Simulation summary

- Rb2PbCl6 (Fm-3m): DFT-PBEsol density 3.704 g/cm³, mean distance to the nearest neighbour 2.772 Å, lattice constant a 10.19 Å, mean distance from the Pb site to its 6 nearest neighbours 2.534 Å [observed: a = 10.22 Å (K2PtCl6 type (J1_1))]